First-principles data

We ran DFT (PBEsol) on a (11-20) slab of ordered Cs0.5K0.5Br (about 7 Å thick, with Rb for the outermost Cs) and found that its electron affinity (EA) is 1.73 eV.
When a neutral Se vacancy (VSe) in ZrSeTe (space group P3m1, no. 156) (27-atom cell) is calculated with PBE+D3(BJ), the mean outward NN displacement Δr around the defect is 0.292 Å and the maximum displacement of a host atom from its unrelaxed position is 0.293 Å.
We ran DFT (PBEsol) on a neutral Ca antisite on the Mg site (CaMg) (site 2 of 2) in CaMg4O5 (space group R-3m, no. 166) (40-atom cell, from the pure elements) and found that its ΔEf is 0.18 eV.
When the (10-10) face of ZnO (11.2 Å film) is calculated with DFT (PBEsol), the electron affinity (EA) is 4.98 eV. Experimentally, the (10-10) surface of ZnO (P63mc) has an electron affinity of 4.6 eV (single crystal, (10-10) face, sputtered and annealed, extrapolated to time zero after annealing, ARUPS).
When the (11-20) surface of B2NP (space group P3m1) (10.1 Å film) is calculated with DFT (PBE), the IP is 4.54 eV.
When a neutral Cd vacancy (site 2 of 2) in MgCd2Hg3Te6 (space group P3m1) (36-atom cell, from the pure elements) is calculated with r2SCAN meta-GGA, the ΔEf is 2.69 eV.
When a Sc substitutional on Y (ScY) in AlB2-type YB2 (space group P6/mmm, no. 191) (1 in 8) is calculated with DFT-LDA, the density of states within about 0.4 eV of the Fermi energy is 0.343 states/eV per atom.
When the (010) face of Ag2CuSn (space group P21/m, no. 11) (9.1 Å film) is calculated with DFT (PBEsol), the E_vac − EF is 4.53 eV.
We ran DFT-LDA on a sheet of ZrSnS2Se2 (space group Pm) (2 layers) and found that its density of states within about 0.2 eV of the Fermi energy is 0.198 states/eV per atom.
We ran PET-OMat-S (machine-learned potential) on ordered Zr0.25Ti0.75N (space group C2/m, no. 12) and found that its formation enthalpy is -1.75 eV/atom.
When As substituting for S (site 3 of 3) in Mo4S3Se5 (space group P3m1) (1 in 9) is calculated with GFN1-xTB (tight binding), the theoretical widest band gap in the vicinity of the Fermi level is 0.391 eV and the theoretical occupied-unoccupied gap is 0.000 eV.
We ran DFT (PBEsol) on the (100) face of MgPb (space group Pmma, no. 51) (13.3 Å film) and found that its avg. NN distance rNN is 3.172 Å, its distance between the top and bottom atomic planes of the slab is 10.63 Å and its shortest interatomic contact is 3.162 Å.